{"formula": "(2×1)-reconstructed Si(100) surface with each dimer atom capped by one F", "case": "C atom (in C5H2F6O2; bonded to 3 F and C; C-F 1.34 Å, C-C 1.52 Å) of reacted hexafluoroacetylacetone (enol) (inserted into a surface Si-Si bond), adsorption density 0.85 nm⁻²", "xc": "r2SCAN ΔSCF on r2SCAN+rVV10 geometries", "remark": "not checked against measurements; other products may be lower", "C 1s core-level shift with respect to the C atom of gaseous hexafluoroacetylacetone that is bonded to 3 F and C and lies 1.32, 1.34, 1.35 and 1.54 Å from its heavy neighbours [eV]": -0.98, "initial-state part of the C 1s shift (relative to C bonded to 3 F and C in gaseous Hhfac, 1.32, 1.34, 1.35 and 1.54 Å from its heavy neighbours) [eV]": 0.10, "final-state (screening) part of the C 1s shift (relative to C bonded to 3 F and C in gaseous Hhfac, 1.32, 1.34, 1.35 and 1.54 Å from its heavy neighbours) [eV]": -1.08}
{"formula": "copper", "sg": "Fm-3m", "case": "Br trapped at a vacancy, equilibrium vacancies, 1 bar HBr + 1 bar H2, compound formation excluded", "xc": "r2SCAN+rVV10 on rescaled r2SCAN geometries", "remark": "not checked against measurements", "log₁₀ solubility of Br (Br/host atomic ratio) at 100 °C": -40.7, "log₁₀ solubility of Br (Br/host atomic ratio) at 400 °C": -24.5, "log₁₀ solubility of Br (Br/host atomic ratio) at 800 °C": -17.0}
{"formula": "Si2H6* → SiH3SiH2* + H* on Rh(211) at an hfac precoverage of 1.7 nm⁻²", "case": "1.78 nm² cell, hfac: hexafluoroacetylacetonate", "xc": "rev-vdW-DF2", "remark": "the layer has a lower arrangement that the search missed; the search may have missed a lower arrangement of the layer; the saddle is mainly another motion than the bond's breaking", "stretched Si-H bond length in the TS geometry (bond breaking) [Å]": 1.63, "transition-state imaginary-mode wavenumber with immobile slab atoms, sign dropped [cm-1]": 86, "net Bader charge on the adsorbate in the activated complex [e]": 0.25, "ZPE correction to the forward barrier [eV]": 0.00}
{"formula": "monoclinic ZrO2", "sg": "P21/c", "case": "Ir on Zr's site, charge 0, spin 1/2, about C1 symmetry, nucleus: Zr with 7 O at 2.06 to 2.32 Å, 3.36 Å from the atom with the most spin", "xc": "PBEsol on HSE06 geometries", "remark": "hardly checked against measurements for such a metal; the isotropic part lacks core polarization", "⁹¹Zr dipolar hyperfine term T (A∥ = a_iso + 2T) [MHz]": -1.24}
{"formula": "amorphous In-Zn oxide (In:Zn = 2:1)", "case": "O atom (bonded to 3 In and 1 Zn; 3.81 Å from the defect) at interstitial H (charge -1; as a hydroxyl; nearest metals In at 2.4 Å, In at 2.7 Å, In at 2.7 Å, In at 3.3 Å and In at 3.4 Å)", "xc": "LAK on r2SCAN geometries", "remark": "such values missed their lab check; a learned potential made the glass; it may ionize in a larger cell; metals trap two of the electrons, and in HSE06 such forms are almost never as stable as charge +1", "¹⁷O quadrupole coupling constant (C_Q) [MHz]": -2.04}
{"formula": "reaction MoOCl4(g) + 4 SiH2I2(g) → MoSi2(s) + SiCl4(g) + SiI2(g) + H2O(g) + 6 HI(g)", "xc": "rev-vdW-DF2", "remark": "this method missed its lab check, putting depositions too far uphill", "reaction energy from total electronic energies [eV]": 1.08, "thermodynamic driving force as ΔG of reaction at 200 °C, each gas at 1 bar [eV]": -1.29, "thermodynamic driving force as ΔG of reaction at 300 °C, each gas at 1 bar [eV]": -1.76, "thermodynamic driving force as ΔG of reaction at 400 °C, each gas at 1 bar [eV]": -2.22}
{"formula": "bare tetragonal SrTiO3(001), TiO2-ended", "case": "ordered monolayer of the amine C8H19N (R-NH2 → RNH2*, R = octyl), 4.95 molecules per nm², 3 per cell", "xc": "rev-vdW-DF2", "remark": "this kind of calculation missed its lab check; such changes were mostly too negative", "Φ_coated − Φ_uncoated (step in E_vac at zero band bending) [eV]": -2.88}
{"formula": "PtSe2-supported PtSSe layer (Se-Pt-S bottom to top) in AbC BcA registry", "case": "bottom-up stacking notation, uppercase anions, strained into a commensurate 1×1 cell", "xc": "LDA", "remark": "not checked against measurements", "valence band maximum with respect to the top-surface vacuum level [eV]": -6.083, "E_CBM − E_vac (top side) [eV]": -5.345}
{"formula": "MgO", "sg": "Fm-3m", "case": "Na on Mg's site next to Na on Mg's site, charge 0, spin 1, about D2h symmetry, nucleus: O with 4 Mg at 2.05 to 2.19 Å and 2 Na at 2.30 Å, with the most spin, mean of 2 alike", "xc": "DD-PBE0 on HSE06 geometries", "remark": "HSE06, which gave the structure, may spread the hole too far", "¹⁷O A_iso [MHz]": -19.4, "¹⁷O dipolar hyperfine coupling T (A∥ = a_iso + 2T) [MHz]": -55.8, "oxygen-17 quadrupole coupling constant (QCC) [MHz]": -14.5, "net unpaired spin inside the atomic Voronoi polyhedron [electrons]": 0.736}
{"formula": "silicon nitride wet-etch step in which aqueous HF with H3PO4 breaks the Si-N bond of the model cluster Si(NH2)F2-N(SiH3)2", "case": "3 additional explicit water molecules, 1 M preassociated etchant, associative pathway", "xc": "ωB97M-V/C-PCM//B3LYP-D4", "remark": "this method missed its lab check; another of the molecules may react from a side branch more easily; rough, as its top isn't a saddle; ωB97M-V's Si-N barriers are far below those from measured etch rates", "maximum Gibbs energy rise from the reactants or any minimum to a later transition state at 25 °C [kJ mol⁻¹]": 34.6, "log10 of the Eyring rate constant per bond (s⁻¹) at 25 °C and 1 M preassociated etchant": 6.7}
{"formula": "amorphous ternary oxide containing gallium and zinc in a mole ratio of 1 to 1", "case": "O atom (bonded to 1 Ga and 3 Zn; 3.27 Å from the defect) at an O vacancy (charge 0; the missing O was bonded to 1 Ga and 2 Zn; nearest metals Zn at 1.4 Å, Ga at 1.7 Å, Zn at 1.9 Å, Ga at 3.1 Å and Ga at 3.4 Å)", "xc": "HSE06 on r2SCAN geometries", "remark": "such values missed their lab check; a learned potential made the glass", "¹⁷O quadrupole coupling constant (C_Q) [MHz]": 1.89}
{"formula": "H/Ge(111) (1 ML, on-top sites)", "case": "ordered monolayer of the alkyne C14H26 (Ge-H* + R-C≡CH → Ge-CH=CHR*, R = dodecyl), 1-molecule cell, 3.61 molecules/nm²", "xc": "optB88-vdW on rev-vdW-DF2 geometries", "remark": "this kind of calculation missed its lab check; such changes were mostly too negative", "Φ_coated − Φ_uncoated (step in E_vac at zero band bending) [eV]": -0.87}
{"formula": "rutile TiO2 with 2 Y for Ti and 1 W for Ti in 16 formula units", "case": "lowest arrangement found, stress-free, space group P1, the ideal rutile cell's axes a ≤ b", "xc": "r2SCAN+rVV10", "remark": "this method missed its lab check; the rutile cell can't hold a distortion that may lower it; the cell is polar, so this may be a frozen ferroelectric's response; undoped rutile TiO2 comes out much too soft", "soft-mode frequency along the a axis [cm-1]": 38, "b-axis soft-mode frequency [cm-1]": 92, "soft-mode wavenumber along c [cm-1]": 38, "ratio of the soft-mode dielectric strength to the ionic permittivity along a": 0.24, "relative contribution of the soft mode to the lattice dielectric constant along b": 0.21, "relative weight of the soft mode in the phonon part of the permittivity (E ∥ c)": 0.31}
{"formula": "anatase TiO2", "sg": "I41/amd", "case": "Cr on Ti's site, net spin 2 μB at charge 0 and 3 μB at charge -1", "xc": "HISS", "remark": "the carrier changes its orbital on the way; the host also self-traps holes; such barriers missed their lab check, and real ones can be far lower", "Marcus activation energy for hole capture by the defect in charge state -1 [eV]": 0.12}
{"formula": "a free-standing (010) film of 6 cation layers cut from polar orthorhombic (Pca21) HfO2", "case": "polar axis c, with 1 H2O taken up on each face per 26 Å² cell", "xc": "r2SCAN+rVV10", "remark": "not checked against measurements; the bare film is only metastable; sensitive to the arrangement of H", "ionisation energy minus that of the adsorbate-free film (taken from the bulk valence band edge, mean of both sides) [eV]": -0.88}
{"formula": "zinc-blende ZnS", "sg": "F-43m", "case": "substitutional B impurity at the Zn site", "xc": "HSE06", "remark": "a charge may not be stable; this method missed its lab check on levels", "FWHM at room temperature of the luminescence from hole capture by a centre of charge 0 [eV]": 0.57}
{"formula": "alpha-diarsenic tritelluride", "case": "substitutional Ba impurity at the As site, 4i Wyckoff site, 3 Te neighbours, mean distance 2.67 Å, most favourable growth conditions, Δμ_Ba = -4.29 eV and Δμ_As = 0 eV relative to the elemental phases", "xc": "r2SCAN+rVV10 with HSE06 band edges", "remark": "a lower state may be missing; not converged with the cell's size; not checked against measurements", "formation energy at the VBM for charge state +1 [eV]": 1.39}
{"formula": "oxygen vacancy (V_O) close to the interface between amorphous La2O3 and amorphous SiO2", "case": "1.2 Å into the amorphous SiO2 from interface 1, total charge 0, reaction: Si-Si + a free H atom → Si• + H-Si, or a bridge of H", "xc": "r2SCAN + harmonic transition-state theory", "remark": "one path at one site in one model; may include a change elsewhere in the stack; only H's modes are counted; no tunnelling; not checked against measurements", "H/D KIE for the reverse step at 125 °C": 4.3, "H/D KIE for the reverse step at 400 °C": 2.3}
{"formula": "zinc-blende gallium monophosphide", "case": "substitutional Be impurity at the Ga site, charge -1, atom: P with 1 Be at 2.21 Å and 3 Ga at 2.35 Å, 2.2 Å from the defect", "xc": "HSE06 ΔSCF on r2SCAN geometries", "remark": "such values missed their lab check, which had only other elements; one k-point can split like atoms by about 0.3 eV", "P 2p binding energy shift with respect to the pristine bulk [eV]": -0.56}
{"formula": "TiSi2", "sg": "Cmcm", "case": "C trapped at a vacancy of Si, the lowest of the inequivalent Si sites", "xc": "RPBE on rescaled r2SCAN geometries", "remark": "not checked against measurements", "log₁₀ cv for 50% C trapping at 100 °C (cv in vacancies per host atom)": -15.0, "log₁₀ cv for 50% C trapping at 400 °C (cv in vacancies per host atom)": -8.8, "log₁₀ cv for 50% C trapping at 800 °C (cv in vacancies per host atom)": -5.9}
{"formula": "HCOOH(ads) on CO-precovered Ru(10-15) with a CO areal density of 8.9 × 10^14 cm⁻²", "case": "1.35 nm² of surface per periodic cell", "xc": "r2SCAN+rVV10//rev-vdW-DF2", "remark": "the same calculation in rev-vdW-DF2 missed its lab check on clean surfaces; the layer rearranges into a higher form than its reference, and a lower one may exist; an adsorbed state may be short-lived; the search may have missed a lower arrangement of the layer", "weakening of adsorption relative to the clean surface (positive if weaker) [eV]": 0.35}
{"formula": "pristine (111) facet of Ni", "case": "ordered monolayer of the carboxylic acid C13H23F3O2 (R-COOH → RCOO* + ½ H2, R = 12,12,12-trifluorododecyl), 1-molecule cell, 4.81 molecules/nm²", "xc": "rev-vdW-DF2", "remark": "this kind of calculation missed its lab check; such changes were mostly too negative", "Φ_coated − Φ_uncoated [eV]": 0.01}
{"formula": "aqueous conversion of [Zr(C7H5O3)(OH)3(H2O)2] (distorted octahedral, singlet, ligand bound by 1 carboxyl O, protonated at phenolic O) to [Zr(C7H4O3)(OH)2(H2O)2] (octahedral, singlet, ligand bound by 1 carboxyl O and 1 phenolic O)", "case": "balanced by liquid water; ligand, in any protonation state: salicylate", "xc": "LC-ωPBE-D3(BJ)/SMD//B3LYP-D4 with no outer waters", "remark": "not checked against measurements", "standard Gibbs free energy change at 25 °C [kJ mol⁻¹]": -7.0}
{"formula": "diffusion of the interstitial F along the (114)[1-10] symmetric tilt grain boundary in C11b WSi2", "xc": "RPBE", "remark": "not checked against measurements; some host atoms leave their sites in the lowest form", "migration barrier along [1-10] [eV]": 1.55, "migration barrier along [22-1] [eV]": 1.55, "excess migration barrier over bulk for the easiest direction [eV]": 1.28, "migration barrier in the easiest direction minus the bulk's, plus the segregation energy [eV]": -2.01}